Calculations on an O atom (neighbours Ga at 1.90 Å (which has 5 O), Zn at 1.91 Å (4 O), Zn at 2.01 Å (5 O), Zn at 2.22 Å (4 O)) in amorphous In-Ga-Zn oxide (In:Ga:Zn = 1:3:6) (defect-free, quenched sample 4) with LAK ΔSCF on r2SCAN geometries (remark: not checked against measurements; a learned potential made the glass) yield a core-level O 1s binding-energy shift (relative to its element's mean in the defect-free film) of 0.03 eV.

Calculations on an O atom (neighbours Ga at 1.82 Å (which has 4 O), In at 2.11 Å (5 O), Zn at 2.18 Å (4 O), In at 2.22 Å (6 O); 1.58 Å from the defect) at an O vacancy (charge +2; the missing O was bonded to 1 In, 2 Ga and 1 Zn; nearest metals Zn at 2.0 Å, In at 2.1 Å, Ga at 2.2 Å, Ga at 2.3 Å and In at 3.7 Å) in amorphous In-Ga-Zn oxide (In:Ga:Zn = 3:1:2) with LAK ΔSCF on r2SCAN geometries (remark: not checked against measurements; a learned potential made the glass; includes a lasting rearrangement of the glass; without the cell's charged background, about 0.2 eV higher per unit of positive charge) yield a core-level O 1s binding-energy shift (relative to its element's mean in the defect-free film) of 0.68 eV.

With PBEsol ΔSCF on r2SCAN+rVV10 geometries, we obtain for an O atom (in CO2; bonded to C, and to 2 Zn of the surface) of reacted CO2 (turned into CHO3 (with OH from the slab, on In and Zn)) on OH-terminated amorphous InGaZnO4 (6.9 OH nm⁻²) (0.86 nm⁻² coverage) (remark: not checked against measurements; one small patch, and a learned potential made the glass; the surface is metastable, as it has a lower form; other products may be lower) a core-level O 1s binding-energy shift (relative to O bonded to C in gaseous CO2) of -4.38 eV.

Calculations on an O atom (bonded to 2 Al at 1.69 to 1.73 Å with an angle of 120°; 3.4 Å from the defect's centre; 4.9 Å into the amorphous Al2O3 from the interface at the Ga face (0001) of Al0.25Ga0.75N) at an O vacancy (charge 0; 3.9 Å into the amorphous Al2O3 from the interface at the N face (000-1) of Al0.25Ga0.75N) in a stack of Al2O3 on Al0.25Ga0.75N(0001) with r2SCAN ΔSCF on HSE06 geometries (remark: atoms' shifts narrowly missed their lab check; one small model of the interface; the glass has partly ordered) yield a core-level O 1s binding-energy shift (relative to the same atom without the defect) of -0.04 eV.

With r2SCAN ΔSCF on HSE06 geometries, we obtain for an O atom (bonded to 1 Al at 1.84 Å, 1 Zn at 2.04 Å and 2 In at 2.23 to 2.49 Å; 3.9 Å from the defect's centre; 0.2 Å into the amorphous InGaZn4O7 from the interface) at an O vacancy with added 2 F (charge 0; 0.9 Å into the amorphous Al2O3 from the interface) in a stack of a-Al2O3/a-InGaZn4O7 stack (remark: atoms' shifts narrowly missed their lab check; one small model of the interface) a core-level O 1s binding-energy shift (relative to the same atom without the defect) of 0.19 eV.

With HSE06 ΔSCF, we obtain for an O atom (bonded to 2 Si at 1.64 Å with an angle of 142°; 4.1 Å from the defect's centre; 0.1 Å into the Si from the interface) at a Si dangling bond (backed by three Si) (charge +1; 1.0 Å into the Si from the interface) in a stack of HfSiO4 on Si(001) (remark: atoms' shifts narrowly missed their lab check; one small model of the interface; includes this model's interface dipole) a core-level O 1s binding-energy shift (relative to the mean line inside the amorphous HfSiO4 without the defect) of -0.10 eV.

With HSE06 ΔSCF, we obtain for an O atom (bonded to 2 Si at 1.67 to 1.72 Å and 1 In at 2.28 Å; 4.9 Å from the defect's centre; 1.8 Å into the amorphous SiO2 from the interface) at an O vacancy (charge +2; 0.4 Å into the amorphous SiO2 from the interface) in a stack of simulation model 2 of a non-crystalline SiO2 layer over non-crystalline InGaZnO4 (remark: atoms' shifts narrowly missed their lab check; one small model of the interface; includes a wider rearrangement of the stack; includes this model's interface dipole) a core-level O 1s binding-energy shift (relative to the mean line inside the amorphous InGaZnO4 without the defect) of 3.15 eV.

With r2SCAN ΔSCF, we obtain for O at an interstitial site paired with O replacing N in beta-Si3N4 (charge -1, on the N site with 3 Si at 1.73 Å, atom: O with 2 Si at 1.64 Å, part of the defect) (remark: such values missed their lab check) a core-level O 1s binding-energy shift (relative to O on N's site at charge +1) of -2.77 eV, an initial-state part of the O 1s shift (relative to O on N's site at charge +1) of -3.10 eV and a final-state (screening) part of the O 1s shift (relative to O on N's site at charge +1) of 0.33 eV.

Calculations on an O atom (bonded to 3 W of the surface; one of 3 alike) of reacted O3 (split into 3 × O (on W)) on pristine W(110) (0.88 nm⁻² coverage) with PBEsol ΔSCF on r2SCAN+rVV10 geometries (remark: not checked against measurements; other products may be lower) yield a core-level O 1s binding-energy shift (relative to O bonded to O in gaseous O3, after adding the adsorbate-free surface's work function) of -6.09 eV.

Calculations on an O atom (neighbours In at 2.05 Å (which has 4 O), In at 2.07 Å (4 O), In at 2.14 Å (6 O); 2.45 Å from the defect) at an O vacancy holding one H (charge +1; as H on metal; the missing O was bonded to 2 In and 2 Zn; nearest metals In at 2.1 Å, Zn at 2.2 Å, Zn at 2.6 Å, In at 2.6 Å and Zn at 3.3 Å) in non-crystalline In-Zn oxide of metal composition In:Zn = 2:1 with r2SCAN ΔSCF (remark: not checked against measurements; a learned potential made the glass; without the cell's charged background, about 0.2 eV higher per unit of positive charge) yield a core-level O 1s binding-energy shift (relative to its element's mean in the defect-free film) of 0.31 eV.

Calculations on a random atom in non-crystalline Ga-Zn oxide of metal composition Ga:Zn = 5:1 (defect-free) with HSE06 ΔSCF on r2SCAN geometries (remark: not checked against measurements; a learned potential made the glass) yield a core-level O 1s binding-energy shift (relative to its element's mean in the defect-free film, highest of 16 sites) of 0.86 eV, a scatter (1σ) of the core-level O 1s binding-energy shift (over 16 sites) of 0.52 eV, a core-level O 1s binding-energy shift (relative to its element's mean in the defect-free film, mean over the 4 sites where it's bonded to 2 Ga and 1 Zn) of -0.05 eV, a core-level O 1s binding-energy shift (relative to its element's mean in the defect-free film, mean over the 7 sites where it's bonded to 3 Ga) of 0.31 eV, a core-level Zn 2p binding-energy shift (relative to its element's mean in the defect-free film, mean over 4 sites) of -0.35 eV and a core-level Zn 2p binding-energy shift (relative to its element's mean in the defect-free film, lowest of 4 sites) of -0.56 eV.

With HSE06 ΔSCF on r2SCAN geometries, we obtain for C replacing Si paired with Al replacing Si in α-quartz SiO2 (space group P3_221) (charge -1, atom: O with 1 C at 1.32 Å and 1 Al at 1.77 Å, 1.3 Å from the defect) (remark: such values missed their lab check) a core-level O 1s binding-energy shift (relative to the perfect crystal) of -1.48 eV.